Calculated properties

We ran PET-MAD-S 1.6 (machine-learned potential) on trigonal C1 F2 Sc2 (P3̄m1) and found that its compression modulus is 56 GPa.
When tetragonal As1 Na1 O4 Zn1 (I4̄) is calculated with DFT (PBEsol), the compression modulus is 50 GPa.
We ran GFN1-xTB (tight binding) on In4PAs3 (P3m1) and found that its compression modulus is 56 GPa.
When tetragonal Al3 Cu4 Ti1 (I4/mmm) is calculated with HSE06 hybrid DFT (remark: doubtful: it relaxed to a cell whose proportions differ from the given one's by over 8%), the compression modulus is 126 GPa.
When rhombohedral Cu3 S3 Ta1 Te1 (R3m) is calculated with DFT (PBEsol), the compression modulus is 45 GPa.
When orthorhombic Ag1 La1 O3 (Ama2) is calculated with revPBE0, the compression modulus is 107 GPa.
We ran SevenNet-0 (machine-learned potential) on rhombohedral Al2 Fe5 (R3̄m) and found that its compression modulus is 141 GPa.
We ran r2SCAN meta-GGA on Sn2Ge5Pb (R3m) and found that its compression modulus is 51 GPa.
When tetragonal Pd5 V2 Zn1 (I4/mmm) is calculated with SevenNet-l3i5 (machine-learned potential), the compression modulus is 161 GPa.
When orthorhombic F1 H4 K5 (Immm) is calculated with PET-MAD-S 1.6+D3(BJ) (machine-learned potential), the compression modulus is 18 GPa.
We ran PET-MAD-S 1.6 (machine-learned potential) on rhombohedral Hg1 Mg2 Te4 Zn1 (R3m) and found that its compression modulus is 38 GPa.
We ran PET-OMat-S (machine-learned potential) on rhombohedral Ga1 La1 N5 Sc3 (R3m) and found that its compression modulus is 169 GPa.